## defect chalcopyrite CdIn2Te4, under 3 GPa
r2SCAN results
volume strain εV: -8.823 %